First-principles data

[r2SCAN with semicore states] amorphous In-Ga-Zn oxide (In:Ga:Zn = 4:2:3), O atom (bonded to 1 In, 2 Ga and 1 Zn at 1.89 to 2.37 Å), defect-free, quenched sample 6 (remark: such values missed their lab check; a learned potential made the glass): ¹⁷O C_Q = -3.35 MHz